N substituting for O near the a-HfO2/a-In3GaZn2O8 interface, within non-crystalline In3GaZn2O8, 0.5 Å from interface no. 1 by HISS (remark: one site in one model; the glass itself may hold the carrier; includes a wider rearrangement of the stack; the same calculation in HSE06 missed its lab check) → defect level (0/-1) above E_V of a-In3GaZn2O8 2.61 eV
the reaction WO2Cl2* → WO2Cl* + Cl* on Si-terminated tetragonal WSi2(112) precovered with 12.9 O per nm², 1.24 nm² cell by RPBE//rev-vdW-DF2 (remark: the surface itself rearranges; an adsorbed state may be short-lived; it may split as it lands; may include a further rebuilding of the surface) → forward activation barrier from the adsorbed reactant 1.55 eV
O on N's site with added H near the interface of Al2O3 on GaN(0001), 4.1 Å into the GaN from interface 1, the Ga face, (0001), of GaN against Al2O3 by HSE (remark: one site in one model; one charge is only metastable; the passivant doesn't stay bonded at the defect; its depth differs with its charge; this method missed its lab check) → defect transition level (+2/+1) above E_V of GaN 3.93 eV
a-In2O3, reaction In-O + NH3 → In-NH2 + H-O of one molecule with one In-O bond, one In–O bond (2.21 Å, chosen for a low saddle-point energy), In under attack 5-fold coordinated by O, leaving O 4-fold by In at 86°, 94° and 146° to the bond by r2SCAN+rVV10 (remark: barely checked against measurements; a learned potential made the glass; other bonds change too; probably about 0.2 eV too low, to judge by coupled cluster on molecules; the search is unsure in glasses with a metal; counted from a lower form of the glass) → saddle-point energy (isolated molecule + pristine glass taken as zero) 0.70 eV